ordered Mo2Si0.5Ge0.5 [Pmc2_1] by HSE06 hybrid DFT => calculated E_gap 0.00 eV
Ag1 Au1 Cu3 In1 [P3m1] by HSEsol => calculated E_gap 0.00 eV
BSe [R-3m], at 4 GPa by r2SCAN+D3(BJ) => calculated E_gap 1.65 eV
Nb1 Re1 S6 Ta1 [Cm] by DFT-LDA => calculated E_gap 0.00 eV
Li1 Na2 S4 Sb1 [I-4], 100% unlike-species pairs, I-4 ordering by HSE06 hybrid DFT => calculated E_gap 3.29 eV
Co1 Ge2 Ir3 [P-6m2] by r2SCAN meta-GGA => calculated E_gap 0.00 eV
antiperovskite Li3SeH, ε_biax = -0.5% in the (111) plane by DD-RSH-CAM => calculated E_gap 5.10 eV
Fe7 Pb1 [I4/mmm] by optB86b-vdW => calculated E_gap 0.00 eV
Y2HfO5 [Cmcm], +2.4% biaxial strain in the (001) plane, other dimensions held by PBE0@PBE => calculated E_gap 6.44 eV
MgGeP2 [I-42d], at 6 GPa by DD-RSH-CAM => calculated E_gap 1.87 eV; vs experimental value: MgGeP2 (sphalerite, F-43m) at ambient pressure: band gap 2.0 eV
TiSiGe [Amm2], +1.5% biaxial strain in the (010) plane, other dimensions held by HSE06 hybrid DFT => calculated E_gap 0.00 eV
Pb2HfNbO6 [Fm-3m] by DFT-LDA => calculated E_gap 0.00 eV